Q: What does r2SCAN give for MgPdAl (space group Pbcm)?
A: The 4d-projected local density of states at the Fermi level per eV per palladium atom is 0.12 and the 3p-projected local density of states at the Fermi level per eV per aluminum atom is 0.36.

Task: estimate the r2SCAN result for Hf4RhCu3 intermetallic (space group Pmmm, #47).
Answer: average QTAIM atomic volume of Hf 14.8 Å³, average QTAIM atomic volume of Rh 22.3 Å³ and average QTAIM atomic volume of Cu 17.7 Å³